First-principles data

Cd3MgSe2Te2 (Cmm2), Bi at the Te position (Bi_{Te}), 1 of 8 replaced | r²SCAN | lattice parameter along the a axis: 8.790 Å | length of lattice vector b: 8.993 Å | lattice parameter c: 6.382 Å | mean distance between the dopant and its 4 nearest neighbours: 2.858 Å | per-atom volume change ΔV/V_0: 0.436 %
Ge4Ni3PtSr2 (C222), Cu at the Ni position (Cu_{Ni}) (4-fold site), 1 of 9 replaced | r²SCAN | lattice parameter along the a axis: 5.947 Å | length of lattice vector b: 5.994 Å | lattice parameter c: 10.00 Å | mean distance between the dopant and its 4 nearest neighbours: 2.554 Å | per-atom volume change ΔV/V_0: 0.465 %